Calculated properties

We ran DFT (PBEsol) on Ti2HgN2 (P4mm) (at p = 5 GPa) and found that its volume change is -4.895 %.
We ran r2SCAN meta-GGA on ordered Sn0.5Ge0.5Pb2 (P3m1) (at p = 0.5 GPa) and found that its volume change is -1.403 %.
We ran DFT (PBEsol) on In2GaAlS6 (P-6m2) (at 2 GPa) and found that its volume change is -2.260 %.
When CaZrPd4Bi2 (R-3m) (at p = 4 GPa) is calculated with DFT (PBEsol), the volume change is -4.008 %.
We ran DFT (PBEsol) on La2AlAs3 (P-6m2) (at p = 1.5 GPa) and found that its volume change is -2.130 %.
When H2Sb2HfO6 (P-3m1) (at p = 3 GPa) is calculated with PBE+D3(BJ), the volume change is -13.52 %.
We ran DFT (PBEsol) on ordered PdTe0.5Se0.5 (P-6m2) (at p = 3 GPa) and found that its volume change is -3.706 %.
We ran DFT (PBE) on HfZr2SiO8 (I-4) (at p = 10 GPa) and found that its volume change is -4.249 %.
When Ruddlesden-Popper strontium orthotitanate (at p = 5 GPa) is calculated with DFT (PBEsol), the volume change is -3.287 %.
We ran DFT (PBEsol) on ScInGa2O6 (P3m1) (at 6 GPa) and found that its volume change is -3.103 %.
When Mo6NiS8 (R-3) (at 4 GPa) is calculated with DFT (PBEsol), the volume change is -3.994 %.
When ordered Mg3Sb1.5As0.5 (R-3m) (at p = 1 GPa) is calculated with r2SCAN meta-GGA, the volume change is -2.064 %.
We ran PBE+D3(BJ) on ordered W0.75Mo0.25Se2 (P-6m2) (at p = 2 GPa) and found that its volume change is -3.357 %.
We ran r2SCAN meta-GGA on WGeSi (I4mm) (at p = 12 GPa) and found that its volume change is -4.982 %.
When GeBi2S2Te2 (I-4m2) (at 4 GPa) is calculated with r2SCAN meta-GGA, the volume change is -6.697 %.
We ran DFT (PBEsol) on CoNiSi4 (P4/mmm) (at 6 GPa) and found that its volume change is -3.014 %.